At the vdW-DF2 level, the (0001) facet of intermetallic Ag2Cu5 [R-3m] (14.8 Å thick film) (remark: doubtful: it includes the strain energy of another functional's geometry) shows a surface energy of 0.38 J/m2.